| compound | symmetry | case | theory | remark | result |
|---|---|---|---|---|---|
| wurtzite GaN | P63mc | As on N's site, charge +1, spin 1/2, about C1 symmetry, nucleus: N with 4 Ga at 1.93 to 1.97 Å, 3.2 Å from the atom with the most spin | hybrid DFT (HSE06) | - | principal ¹⁴N hyperfine value (smallest in size) 4.14 MHz; principal ¹⁴N hyperfine value (middle in size) 4.16 MHz; principal ¹⁴N hyperfine value (largest in size) 18.5 MHz; core-polarization part of the isotropic ¹⁴N hyperfine coupling -4.85 MHz |
| InGaZnO$_{4}$ in the amorphous phase | - | Zn atom (bonded to 4 O at 1.92 to 2.00 Å), quenched structure 1, no defects | r2SCAN with semicore states | such values missed their lab check; a learned potential made the glass | quadrupole coupling C_Q of ⁶⁷Zn 32.1 MHz |
| free pair of neutral mercury and thallium atoms | - | collision: head-on, energy: CM frame, electronic state: lowest found | scalar-relativistic LDA | not checked against measurements; lacks spin-orbit coupling, which matters here | distance of closest approach (at 1 eV) 2.251 Å; distance of closest approach (at 3 eV) 2.089 Å; distance of closest approach (at 10 eV) 1.854 Å; distance of closest approach (at 30 eV) 1.610 Å; distance of closest approach (at 100 eV) 1.327 Å |
| amorphous SiO$_{2}$ surface bearing 4.1 OH groups per nm² | - | reaction O-H* + MoO2Cl2 → O-MoO2Cl* + HCl at a full inhibitor layer of 1,3-diisopropylimidazol-2-ylidene (bound by IiPr + H* → C9H17N2*; 0.7 per nm²), 1.45 nm² periodic slab, gas held at 10 Pa | transition-state theory on optB88-vdW//r2SCAN+rVV10 | not checked against measurements; from a constrained structure, not a true saddle; one patch of a glass that a learned potential made; the slab has a lower form; with estimated vibrations | Arrhenius activation energy of the reaction from the adsorbed state (400 °C) 0.87 eV; log10 of the rate constant of the reaction from the adsorbed state in s⁻¹ (400 °C) 6.7; log10 of the reaction probability per collision (400 °C) -0.5 |
| Ru(0001) (clean) vs. a-HfO$_{2}$ (6.7 OH nm⁻²) | - | initial uptake of dichlorobis(cyclopentadienyl)hafnium with no inhibitor, precursor pressure of 10 Pa | transition-state theory on rev-vdW-DF2//r2SCAN+rVV10 (no better than guessing on published processes) | this method missed its lab check on sticking probabilities; first steps on ideal surfaces, not a film's selectivity; one patch of a glass that a learned potential made; this approach missed its lab check on selectivity; uptake on Ru(0001) may be too high | log10 of the uptake rate on Ru(0001) over that on HfO2 (150 °C) 0.8; log10 of the uptake rate on Ru(0001) over that on HfO2 (250 °C) 1.3; log10 of the uptake rate on Ru(0001) over that on HfO2 (350 °C) 1.7 |
| TaC | Fm-3m | N migration by the interstitial mechanism, under 1 bar of N2, as if the solution stayed dilute and no compound formed | r2SCAN+rVV10 + harmonic transition-state theory on rescaled r2SCAN geometries and vibrations | not checked against measurements | log10 of the permeability in atoms/(m s) (100 °C) -47.9; log10 of the permeability in atoms/(m s) (400 °C) -18.5; log10 of the permeability in atoms/(m s) (800 °C) -4.8 |
| platinum dialuminide (PtAl$_{2}$) | Fm-3m | C1 (fluorite) structure, fully relaxed tensile deformation in the [110] direction | DFT (r2SCAN) | - | volume change (at 15% tensile strain) 7.7 %; volume change (at 17.5% tensile strain) 9.5 % |
| 4H-SiC | P63mc | As on Si's site next to O on C's site, 4H polytype, charge +2, spin 1/2, on the hexagonal site of C and the quasi-cubic site of Si, about Cs symmetry, nucleus: C with 3 Si at 1.89 to 1.91 Å and 1 As at 1.90 Å, 1.9 Å from the atom with the most spin, mean of 2 alike | r2SCAN on HSE06 geometries | - | net spin on the atom (in its Voronoi cell) 0.070 electrons |
| cobalt metal (Co) | P6$_{3}$/mmc | brittle cleavage along a (0001) sheet of Cd solutes occupying Co lattice sites, 4.78 Cd atoms/nm² (1 per 4 primitive in-plane cells), charge-neutral supercell, cleavage plane between atomic layers 1.98 Å apart, Cd in the crystal prior to cleavage | DFT-PBEsol | - | Bader charge of Cd 0.03 e; shortest Cd-Co distance 2.457 Å; magnetic moment of Cd 0.06 μB; expansion normal to the sheet 0.22 Å |
| the gas-phase dissociative electron attachment e⁻ + Sn(tBu)(NMe2)2 → Sn(tBu)(NMe2)⁻ + NMe2 | - | - | ωB97M-V//ωB97X-D3(BJ) | not checked against measurements | thermochemical threshold energy at 0 K 0.55 eV |
| H-saturated Si(110) (one H bonded to each top Si atom) after 1.6 HF per nm² have been adsorbed | - | periodic surface cell, 1.25 nm² in area | r2SCAN+rVV10 | a rebuilt layer, which a real surface needn't reach | number of broken back bonds in the cell 2 |
| amorphous InGaZnO_x (In/Ga/Zn molar ratio 1/1/4) | - | O atom (neighbours Zn at 1.91 Å (which has 4 O), Zn at 1.99 Å (4 O), Zn at 2.06 Å (4 O), In at 2.17 Å (6 O)), sample 2, generated by quenching, no defect introduced, smeared by 1 eV, energy axis anchored to the peak position measured for ZnO | r2SCAN with half a core hole | not checked against measurements; a learned potential made the glass | peak cross-section of the O K-edge absorption (1st of 4 peaks) 1.29 Mb; peak cross-section of the O K-edge absorption (2nd of 4 peaks) 1.32 Mb; peak cross-section of the O K-edge absorption (3rd of 4 peaks) 0.63 Mb; peak cross-section of the O K-edge absorption (4th of 4 peaks) 0.43 Mb |
| a 5-atom Cu cluster on β-Si3N4(10-10) with 4.5 NH2 and 4.5 NH per nm² | - | lowest form found, unreacted with the surface | DFT-PBEsol | the same calculation in r2SCAN+rVV10 missed its lab check; may include a change of the surface itself; an atom lies within the surface | energy to detach one atom as an isolated adatom 1.89 eV |
| Cl-substituted 2H-WS$_{2}$ (P63/mmc, 6.25% of the S sublattice, 2.3×10²¹ dopants/cm³) | - | bulk layered material, ordered neutral dopants, lattice constants fixed at pristine r2SCAN+rVV10 values, SOC neglected | HSE06 on r2SCAN+rVV10 geometries | not checked against measurements | Fermi level above the conduction band edge (undoped host with as many electrons in rigid bands) 0.273 eV; density of states at the Fermi level (undoped host with as many electrons in rigid bands) 1.5e+22 per eV per cm³ |
| bixbyite indium sesquioxide | - | complex of a substitutional N impurity at the O site and a substitutional N impurity at the O site (N$_{\mathrm{O}}$–N$_{\mathrm{O}}$), charge +1, spin 1/2, about C2 symmetry, nucleus: O with 4 In at 2.16 to 2.22 Å, 3.44 Å from the atom with the most spin, mean of 2 alike | hybrid DFT (HSE06) | - | isotropic ¹⁷O hyperfine coupling a 2.62 MHz; axial ¹⁷O hyperfine coupling b (A∥ = a + 2b) 0.59 MHz; quadrupole coupling eQVzz/h of ¹⁷O 1.41 MHz; field-gradient asymmetry η 0.73; net spin on the atom (in its Voronoi cell) -0.003 electrons; net p spin on the atom (in its PAW sphere) -0.002 electrons |
| Mo(110), with half a layer of O in threefold hollows (2×1) | - | full inhibitor layer of butanethiol (bound by BuSH → C4H9S* + ½ H2), 1.82 nm² cell, 5.0 molecules per nm² | r2SCAN+rVV10 | - | work function 3.28 eV |
| gaseous bis(tert-butylimido)bis(dimethylamido)tungsten (W(NtBu)2(NMe2)2) | - | N atom (bonded to 2 C and W; one of 2 alike), isolated, in vacuum | HSE06 ΔSCF on r2SCAN+rVV10 geometries | its lab check passed, but lacked some of these elements | core-level N 1s binding energy (from the vacuum level, calibrated to one measured line) 403.38 eV; core-level N 1s binding-energy shift (relative to N bonded to 3 H in gaseous NH3) -2.14 eV |
| zinc-blende gallium monoarsenide | F-43m | B interstitial (B$_{\mathrm{i}}$), net charge +1 e | DFT-PBEsol | from a small supercell, whose images affect the defect strongly | on-site force constant of B (softest direction) 10.4 eV/Å²; on-site force constant of B (intermediate direction) 10.4 eV/Å²; on-site force constant of B (stiffest direction) 15.7 eV/Å² |
| clean (100) surface of TiN | - | bis(ethylbenzene)molybdenum adsorbed on a full inhibitor layer of butanal (bound by butanal → C4H7O* + ½ H2; 5.6 per nm²), 1.78 nm² periodic slab, gas held at 10 Pa | transition-state theory on optB88-vdW//r2SCAN+rVV10 | not checked against measurements; its electronic state is in doubt; with estimated vibrations | log10 of the equilibrium fractional coverage by the intact molecule, ignoring reactions (250 °C) -6.4 |
| isolated Mo adatom on Rh(111) covered with 0.25 ML of O | - | - | DFT-PBEsol | the adatom is metastable, as it's lower once it enters or rearranges the surface; the added element's arrangement is assumed | distance to the nearest O atom (at its lowest site) 1.76 Å; height above the clean surface's outermost atom (at its lowest site) 0.51 Å; Bader charge (at its lowest site) 1.24 e; magnitude of its Hirshfeld spin moment (at its lowest site) 0.00 μB |
| the reaction OOH* → OH* + O* on Cu(111) | - | - | harmonic transition-state theory on r2SCAN+rVV10//rev-vdW-DF2 | the same calculation in rev-vdW-DF2 missed its lab check on barriers | log10 of the forward rate constant in s⁻¹ (200 °C) 12.8; log10 of the forward rate constant in s⁻¹ (300 °C) 12.8; log10 of the forward rate constant in s⁻¹ (400 °C) 12.8; log10 of the backward rate constant in s⁻¹ (300 °C, per site at unit coverages) -12.6 |
| (-111) face of bare monoclinic HfO$_{2}$ | - | ordered monolayer of the carboxylic acid C19H38O2 (R-COOH → RCOO* + H*, R = octadecyl, H* on a surface anion), molecules packed at 2.29 per nm², 1 to a cell | rev-vdW-DF2 | this kind of calculation missed its lab check; such changes were mostly too negative | change in work function on coating (the step in the vacuum level, with no band bending) -1.43 eV |
| Sb substituting for Si at the coincidence interface of tetragonal MoSi2(110) with β-Si3N4(0001) | - | one solute atom per 0.53 nm², matched at 3:1 surface cells, rotated by 29.9°, Si3N4 strained by 3.1% and 2.8% | DFT (r2SCAN) | not checked against measurements; an idealized interface, with no sites tried inside the Si3N4 | segregation energy from a substitutional site in bulk MoSi2 (negative if bound) (most stable site) -1.51 eV |
| α-PbO2-type TiO2 with 2 Lu for Ti and 1 O vacancy in 12 formula units | - | lowest arrangement found, stress-free | DFT-PBEsol | the same calculation in r2SCAN+rVV10 missed its lab check; the rutile cell can't hold a distortion that may lower it; the α-PbO2-type cell is partly reconstructed; these methods wrongly put other TiO2 phases below rutile; the α-PbO2-type cell's phonons weren't tested | energy relative to the rutile phase -51.8 meV per formula unit |